DFT results

Formula, System, Theory, Remark, NQCC C_Q for ¹⁷O [MHz], Asymmetry parameter of the nuclear quadrupole interaction
a-InGaZnO4 at a low density of 5.53 g/cm³, "O atom (neighbours Zn at 1.94 Å (which has 3 O), In at 2.07 Å (6 O), In at 2.10 Å (5 O); 2.61 Å from the defect) at interstitial H (charge -1; as H on metal; nearest metals Zn at 1.8 Å, In at 1.9 Å, Zn at 2.5 Å, Ga at 2.8 Å and In at 3.1 Å)", HSE06 on r2SCAN geometries, such values missed their lab check; a learned potential made the glass; usually not the lowest form at this charge, 4.79, 0.27